DFT results

## TlAc3O6 [Cmc21]
r2SCAN+rVV10 results
net magnetic moment μ: 0.00 Bohr magnetons per atom

## orthorhombic Sc-Pd-In compound Sc$_{4}$Pd$_{2}$In$_{5}$ [#55]
DFT (r2SCAN) results
shear modulus G: 43 GPa
Young's modulus E: 111 GPa